crystal; case; functional; remark; result
Si–O bond-breaking reaction of the SiO₂ model cluster Si(OSiH₃)₂F-OSiH₃ with HO₂⁻ (O–O bond retained) in water; 3 further explicit waters, etchant at 1 mol/L, associative path; ωB97M-V/C-PCM//B3LYP-D4; this method missed its lab check; "Gibbs energy of the reactant complex relative to the separated reactants (25 °C) 23.1 kJ/mol; Gibbs energy of the first transition state relative to the separated reactants (Si-O forms, 25 °C) 24.4 kJ/mol; Gibbs energy of the intermediate relative to the separated reactants (adduct, 25 °C) -20.8 kJ/mol; Gibbs energy of the second transition state relative to the separated reactants (Si-O breaks and H transfer, 25 °C) 44.3 kJ/mol; Gibbs energy of the product complex relative to the separated reactants (25 °C) -13.6 kJ/mol"
the aqueous cleavage of the Ge-Ge bond of GeH3-GeH3 (a cluster model of germanium) by HF; 3 further explicit waters, etchant at 1 mol/L, direct path with no adduct; ωB97M-V/SMD//B3LYP-D4; this method missed its lab check; "Gibbs energy of the reactant complex relative to the separated reactants (25 °C) 27.2 kJ/mol; Gibbs energy of the transition state relative to the separated reactants (Ge-F forms, Ge-Ge breaks and 4 H transfers, 25 °C) 156.2 kJ/mol"
wet-etch step in which aqueous NH₂OH, reacting through its O, breaks the Sn-O bond of Sn(OH)₃-OSn(OH)₃ (cluster model for SnO₂); 3 further explicit waters, etchant at 1 mol/L, a path on which the metal first binds the new group; ωB97M-V/C-PCM//B3LYP-D4; "this method missed its lab check; includes the metal's uptake of water; the metal may hold too few waters; forms with a further bridge, which can be much lower, were left out"; "Gibbs energy of the reactant complex relative to the separated reactants (25 °C) -100.4 kJ/mol; Gibbs energy of the first transition state relative to the separated reactants (Sn-O forms, 25 °C) -61.3 kJ/mol; Gibbs energy of the first intermediate relative to the separated reactants (with the bond whole and a new group other than water on the metal, 25 °C) -69.4 kJ/mol; Gibbs energy of the second transition state relative to the separated reactants (2 H transfers, 25 °C) -66.9 kJ/mol; Gibbs energy of the second intermediate relative to the separated reactants (with the bond whole and a new group other than water on the metal, 25 °C) -111.9 kJ/mol; Gibbs energy of the third transition state relative to the separated reactants (2 H transfers, 25 °C) -46.2 kJ/mol"
SiF₂-Si bond cleavage on model Si(100) (edge of a Si10 cage, H caps, etchant: F⁻, solvent: water); 3 further explicit waters, etchant at 1 mol/L, associative path; r2SCAN-D4/SMD//B3LYP-D4; this method missed its lab check; "Gibbs energy of the reactant complex relative to the separated reactants (25 °C) 31.8 kJ/mol; Gibbs energy of the first intermediate relative to the separated reactants (adduct, 25 °C) -5.7 kJ/mol; Gibbs energy of the second transition state relative to the separated reactants (Si-O forms and Si-Si breaks, 25 °C) 38.9 kJ/mol; Gibbs energy of the second intermediate relative to the separated reactants (with the bond broken and a new group on the center, 25 °C) 17.9 kJ/mol; Gibbs energy of the third transition state relative to the separated reactants (H transfer, 25 °C) 13.4 kJ/mol; Gibbs energy of the product complex relative to the separated reactants (25 °C) -99.4 kJ/mol"
aqueous-phase Si–C scission by HF in the Si(CH₂SiH₃)₂F-CH₂SiH₃ cluster model of SiC or SiCO; 3 further explicit waters, etchant at 1 mol/L, associative path; LC-ωPBE-D3(BJ)/SMD//B3LYP-D4; this method missed its lab check; "Gibbs energy of the reactant complex relative to the separated reactants (25 °C) 27.7 kJ/mol; Gibbs energy of the intermediate relative to the separated reactants (adduct, 25 °C) 69.7 kJ/mol; Gibbs energy of the second transition state relative to the separated reactants (Si-C breaks and 2 H transfers, 25 °C) 174.3 kJ/mol; Gibbs energy of the product complex relative to the separated reactants (25 °C) -66.7 kJ/mol"
aqueous Si–H oxidation of Si(OH)₃-H with HO₂⁻ as the oxidizing agent; 3 further explicit waters, etchant at 1 mol/L, multistep oxidation; PBE0-D3(BJ)/SMD//B3LYP-D4; this method missed its lab check; "Gibbs energy of the reactant complex relative to the separated reactants (25 °C) -15.1 kJ/mol; Gibbs energy of the first transition state relative to the separated reactants (Si-O forms, 25 °C) 18.5 kJ/mol; Gibbs energy of the intermediate relative to the separated reactants (adduct, 25 °C) 6.3 kJ/mol; Gibbs energy of the second transition state relative to the separated reactants (H-O forms, Si-H breaks, O-O breaks and H transfer, 25 °C) 39.3 kJ/mol; Gibbs energy of the product complex relative to the separated reactants (25 °C) -448.4 kJ/mol"
reaction of the F⁻ anion with Si(OH)₃–OSiH₃ (model compound for SiO₂) that cleaves the Si–O linkage in water; 6 further explicit waters, etchant at 1 mol/L, associative path; LC-ωPBE-D3(BJ)/SMD//B3LYP-D4; this method missed its lab check; "Gibbs energy of the reactant complex relative to the separated reactants (25 °C) 4.1 kJ/mol; Gibbs energy of the first transition state relative to the separated reactants (Si-F forms, 25 °C) 40.9 kJ/mol; Gibbs energy of the intermediate relative to the separated reactants (adduct, 25 °C) 19.9 kJ/mol; Gibbs energy of the second transition state relative to the separated reactants (Si-O breaks, 25 °C) 66.4 kJ/mol; Gibbs energy of the product complex relative to the separated reactants (25 °C) 22.6 kJ/mol"
the aqueous cleavage of the Hf-O bond of Hf(OH)3-OTi(OH)3 (a cluster model of doped or mixed HfO2) by acid hydrolysis with H3O⁺; 3 further explicit waters, etchant at 1 mol/L, hydrolysis; PBE0-D3(BJ)/SMD//B3LYP-D4; "this method missed its lab check; includes the metal's uptake of water; the metal may hold too few waters; forms with a further bridge, which can be much lower, were left out"; "Gibbs energy of the reactant complex relative to the separated reactants (25 °C) -60.6 kJ/mol; Gibbs energy of the transition state relative to the separated reactants (Hf-O breaks, 25 °C) 7.9 kJ/mol; Gibbs energy of the product complex relative to the separated reactants (25 °C) -37.0 kJ/mol"